[ωB97M-V/SMD//B3LYP-D4 with no outer waters and a literature proton hydration energy] aqueous acid–base equilibrium [Mn(SO4)(H2O)5] ⇌ H⁺ + [Mn(SO4)(OH)(H2O)4]⁻, ligand, in any protonation state: sulfate (remark: this method missed its lab check; the method's mean absolute error on like measurements is 4.1 log units): acid dissociation constant (pKa) at 25 °C = 12.5, standard Gibbs free energy of reaction at 25 °C = 71.5 kJ/mol
[PBE0-D3(BJ)/SMD//B3LYP-D4 with no outer waters and a literature proton hydration energy] dissociation of [Fe(C6H5O7)(H2O)3]⁻ into [Fe(C6H5O7)(OH)(H2O)2]²⁻ and H⁺ in water, ligand, in any protonation state: citrate (remark: the same calculation in ωB97M-V/SMD missed its lab check; the method's mean absolute error on like measurements is 4.1 log units): acid dissociation constant (pKa) at 25 °C = 12.8
[r2SCAN-D4/SMD//B3LYP-D4 with 12 explicit outer waters] aqueous-phase conversion of [Ca(NO3)(H2O)6]⁺ to [Ca(NO3)(OH)(H2O)4] with release of H2O and H⁺, ligand, in any protonation state: nitrate (remark: the same calculation in ωB97M-V/SMD missed its lab check; the method's mean absolute error on like measurements is 2.6 log units; a species may have a lower form): acid dissociation constant (pKa) at 25 °C = 10.7
[ωB97M-V/SMD//B3LYP-D4 with no outer waters and a literature proton hydration energy] formation of [Sn(C2H6O7P2)(OH)(H2O)]⁻ from aqueous [Sn(C2H6O7P2)(H2O)3] with release of H2O and H⁺, ligand, in any protonation state: 1-hydroxyethane-1,1-diphosphonate (remark: this method missed its lab check; the method's mean absolute error on like measurements is 4.1 log units): acid dissociation constant (pKa) at 25 °C = -0.6, standard Gibbs free energy of reaction at 25 °C = -3.2 kJ/mol
[LC-ωPBE-D3(BJ)/SMD//B3LYP-D4 with no outer waters and a literature proton hydration energy] the aqueous equilibrium [Ba(C6H5O2)(H2O)8]⁺ ⇌ [Ba(C6H4O2)(H2O)6] + 2 H2O + H⁺, ligand, in any protonation state: catecholate (remark: the same calculation in ωB97M-V/SMD missed its lab check; the method's mean absolute error on like measurements is 4.1 log units): acid dissociation constant (pKa) at 25 °C = 11.7
[PBE0-D3(BJ)/SMD//B3LYP-D4 with no outer waters and a literature proton hydration energy] H⁺ release from aqueous [Mn(C2H7O7P2)(H2O)4]⁺ to form dissolved [Mn(C2H6O7P2)(H2O)4], ligand, in any protonation state: 1-hydroxyethane-1,1-diphosphonate (remark: the same calculation in ωB97M-V/SMD missed its lab check; the method's mean absolute error on like measurements is 4.1 log units): acid dissociation constant (pKa) at 25 °C = -0.5
[r2SCAN-D4/SMD//B3LYP-D4 with no outer waters and a literature proton hydration energy] aqueous-phase conversion of [Sc(C2H6O7P2)(H2O)5]⁺ to [Sc(C2H5O7P2)(H2O)4] with release of H2O and H⁺, ligand, in any protonation state: 1-hydroxyethane-1,1-diphosphonate (remark: the same calculation in ωB97M-V/SMD missed its lab check; the method's mean absolute error on like measurements is 4.0 log units): acid dissociation constant (pKa) at 25 °C = 0.7
[PBE0-D3(BJ)/SMD//B3LYP-D4 with no outer waters and a literature proton hydration energy] formation of [GaF3(OH)(H2O)]⁻ from aqueous [GaF3(H2O)3] with release of H2O and H⁺ (remark: the same calculation in ωB97M-V/SMD missed its lab check; the method's mean absolute error on like measurements is 4.1 log units): acid dissociation constant (pKa) at 25 °C = 3.7
[r2SCAN-D4/SMD//B3LYP-D4 with 12 explicit outer waters] aqueous-phase conversion of [La(C6H4O2)(H2O)6]⁺ to [La(C6H4O2)(OH)(H2O)4] with release of H2O and H⁺, ligand, in any protonation state: catecholate (remark: the same calculation in ωB97M-V/SMD missed its lab check; the method's mean absolute error on like measurements is 2.6 log units): acid dissociation constant (pKa) at 25 °C = 9.5
[PBE0-D3(BJ)/SMD//B3LYP-D4 with 12 explicit outer waters] formation of [TeO(C2O4)(OH)4]²⁻ and H⁺ from [TeO(C2O4)(OH)3]⁻ and H2O in water, ligand, in any protonation state: oxalate (remark: the same calculation in ωB97M-V/SMD missed its lab check; the method's mean absolute error on like measurements is 2.2 log units): acid dissociation constant (pKa) at 25 °C = 5.6
[ωB97M-V/SMD//B3LYP-D4 with no outer waters and a literature proton hydration energy] acid dissociation [La(C4H5O6)(H2O)7]²⁺ ⇌ [La(C4H4O6)(H2O)7]⁺ + H⁺ in water, ligand, in any protonation state: L-tartrate (remark: this method missed its lab check; the method's mean absolute error on like measurements is 4.1 log units): acid dissociation constant (pKa) at 25 °C = -2.2, standard Gibbs free energy of reaction at 25 °C = -12.8 kJ/mol
[ωB97M-V/SMD//B3LYP-D4 with 12 explicit outer waters] equilibrium between [Pb(H2PO4)(H2O)4]⁺ + H2O and [Pb(HPO4)(H2O)5] + H⁺ in water, ligand, in any protonation state: phosphate (remark: this method missed its lab check; the method's mean absolute error on like measurements is 1.6 log units): acid dissociation constant (pKa) at 25 °C = 1.8, standard Gibbs free energy of reaction at 25 °C = 10.0 kJ/mol
[r2SCAN-D4/SMD//B3LYP-D4 with no outer waters and a literature proton hydration energy] aqueous-phase conversion of [La(SO4)(H2O)8]⁺ to [La(SO4)(OH)(H2O)6] with release of H2O and H⁺, ligand, in any protonation state: sulfate (remark: the same calculation in ωB97M-V/SMD missed its lab check; the method's mean absolute error on like measurements is 4.0 log units): acid dissociation constant (pKa) at 25 °C = 12.0
[PBE0-D3(BJ)/SMD//B3LYP-D4 with no outer waters and a literature proton hydration energy] H⁺ release from aqueous [Mn(C3H3O4)(H2O)4]⁺ to form dissolved [Mn(C3H2O4)(H2O)4], ligand, in any protonation state: malonate (remark: the same calculation in ωB97M-V/SMD missed its lab check; the method's mean absolute error on like measurements is 4.1 log units): acid dissociation constant (pKa) at 25 °C = 3.0
[ωB97M-V/C-PCM//B3LYP-D4 with no outer waters and a literature proton hydration energy] the aqueous equilibrium [Zn(CH2N5)(H2O)5]⁺ ⇌ [Zn(CH2N5)(OH)(H2O)3] + H2O + H⁺, ligand, in any protonation state: 5-aminotetrazolate (remark: the same calculation in ωB97M-V/SMD missed its lab check): acid dissociation constant (pKa) at 25 °C = 6.9
[LC-ωPBE-D3(BJ)/SMD//B3LYP-D4 with no outer waters and a literature proton hydration energy] acid dissociation [La(C3H3O4)(H2O)8]²⁺ ⇌ [La(C3H2O4)(H2O)8]⁺ + H⁺ in water, ligand, in any protonation state: malonate (remark: the same calculation in ωB97M-V/SMD missed its lab check; the method's mean absolute error on like measurements is 4.1 log units): acid dissociation constant (pKa) at 25 °C = 4.6